With r2SCAN+rVV10, we obtain for ordered Y2Te0.5S2.5 [C2, #5] a shear elastic modulus of 25 GPa and a Young's modulus of 67 GPa.
Calculations on CoTi2Ta3O12 [Cmmm, #65] with r2SCAN yield a shear elastic modulus of 96 GPa and a Young's modulus of 250 GPa.
Calculations on NaBiSe2 [Fd-3m, #227] with r2SCAN+rVV10 yield a shear elastic modulus of 26 GPa and a Young's modulus of 65 GPa.
With r2SCAN, we obtain for ordered Hf0.5Zr0.5O2 [I-4m2, #119] a shear elastic modulus of 45 GPa and a Young's modulus of 124 GPa.
Calculations on Li2GaTi2IrO8 [P212121, #19] with r2SCAN+U yield a shear elastic modulus of 56 GPa and a Young's modulus of 149 GPa.
With r2SCAN, we obtain for Na14Hg [P42/mnm, #136] a shear elastic modulus of 3 GPa and a Young's modulus of 7 GPa.
Calculations on MnCoNiGe [P42/mmc, #131] with r2SCAN yield a shear elastic modulus of 84 GPa and a Young's modulus of 218 GPa.
Calculations on γ-CuI [F-43m] with r2SCAN+rVV10 yield a shear elastic modulus of 15 GPa and a Young's modulus of 42 GPa.
With r2SCAN+U+rVV10, we obtain for Pb2NiF6 [I4/mmm] a shear elastic modulus of 28 GPa and a Young's modulus of 76 GPa.
Calculations on Sc2Zr17Cu6Ga3Si25S4 [Amm2, #38] with LDA yield a shear elastic modulus of 90 GPa and a Young's modulus of 220 GPa.
Calculations on CsLa6Ta11WO40 [P-1, #2] with r2SCAN yield a shear elastic modulus of 27 GPa and a Young's modulus of 65 GPa.
Calculations on AuCu3-type YPt3 with r2SCAN yield a shear elastic modulus of 76 GPa and a Young's modulus of 200 GPa.
Calculations on LiGe10MoTe8Se4 [Cm] with r2SCAN+rVV10 yield a shear elastic modulus of 25 GPa and a Young's modulus of 62 GPa.
Calculations on CaLa2ZrO6 [P21, #4] with r2SCAN yield a shear elastic modulus of 48 GPa and a Young's modulus of 128 GPa.
With PBEsol, we obtain for WRh [Pmma, #51] a shear elastic modulus of 162 GPa and a Young's modulus of 416 GPa.
With r2SCAN, we obtain for Sc2Co3Ga [P-3m1, #164] a shear elastic modulus of 66 GPa and a Young's modulus of 166 GPa.
With r2SCAN+rVV10, we obtain for BaBeTe2 [I-42d] a shear elastic modulus of 20 GPa and a Young's modulus of 50 GPa.
Calculations on AlZr4N3 [P63/mmc, #194] with r2SCAN yield a shear elastic modulus of 123 GPa and a Young's modulus of 304 GPa.
With r2SCAN, we obtain for NaSc2Ti6Mo2N11 [R-3m, #166] a shear elastic modulus of 155 GPa and a Young's modulus of 383 GPa.
Calculations on Ca2YCuS4 [Pnma] with r2SCAN yield a shear elastic modulus of 36 GPa and a Young's modulus of 89 GPa.
With r2SCAN+rVV10, we obtain for NaSr4Cu2Si2Cl3 [R-3m] a shear elastic modulus of 26 GPa and a Young's modulus of 63 GPa.
With r2SCAN+rVV10, we obtain for ScSiTe3 [R-3] a shear elastic modulus of 17 GPa and a Young's modulus of 43 GPa.
Calculations on BaLa2Fe2O7 [I4/mmm, #139] with r2SCAN+U yield a shear elastic modulus of 80 GPa and a Young's modulus of 206 GPa.
With r2SCAN, we obtain for NaYZn(SO4)3 [R3c] a shear elastic modulus of 24 GPa and a Young's modulus of 63 GPa.